r²SCAN run on CaO6PbScTa (space group #146) finished: formation energy from the elements = -3.0 eV per atom